We ran r2SCAN meta-GGA on the (10-10) surface of Ni3Sn-type La3Al (P63/mmc) (ending in 2 La over Al) and found that its isotropic part of the surface stress tensor (positive for tension) is 0.9 N/m.